Computed values

Calculations on Ir5CoAl4 (space group P4/mmm) with r2SCAN (remark: doubtful: the run may have ended in a false, metastable or unconverged electronic or spin state) yield a DOS near EF (about ±0.2 eV) of 0.436 states/eV per atom, a spin polarization ratio near the Fermi energy of -57.94 % and a maximum site-projected spin moment of 2.202 Bohr magnetons.
With r2SCAN, we obtain for ZrNbCN (space group Pmma) a DOS near EF (about ±0.2 eV) of 0.214 states/eV per atom.